First-principles data

DFT-r2SCAN gives CoNi2Al2 (Imm2) (remark: doubtful: it includes the strain energy of another functional's geometry) a ΔEf of -0.20 eV atom⁻¹.

PET-OMat-S (machine-learned potential) predicts that Fe2Co5 (I4/mmm) (-0.5% biaxial strain in the (001) plane) has a volume of 11.1 Å^3/atom.

DFT-PBEsol gives Mn2Ni (P4/nmm) a computed electronic band gap of 0.00 eV.

PBE+U gives SrSm3Ni2O8 (Amm2) (remark: 4f levels left out) a computed gap between occupied and unoccupied bands at the sampled k-points (may overestimate the band gap, reported as 0 below 0.1 eV) of 0.63 eV.

DFT-PBE predicts that MgTiO3 (C2/m) (under biaxial strain of +3% in the (001) plane, other dimensions fixed) has a directional harmonic mean hole mass ⟨1/mh*⟩⁻¹ of 2.707 m0.

rev-vdW-DF2 predicts that ordered W0.25Mo0.75Te2 (Pmm2) (ε_[100] = +2%, uniaxial) has a distance from Te to its farthest first-shell neighbor of 2.746 Å and a mean transverse strain ε_trans of -0.440 %.

DFT-PBEsol gives FeCo2NiB2 (Fmm2) a computed electronic band gap of 0.00 eV.

DFT-PBEsol gives HfTiCo3GeSi3 (Pm) (sheared by +4.5% between the [010] and [001] axes) a density of electronic states g(E) within roughly 0.2 eV on either side of the Fermi level of 0.619 states/eV per atom, an elastic strain energy of 6.063 meV/atom and a tangential stress of 3.276 GPa.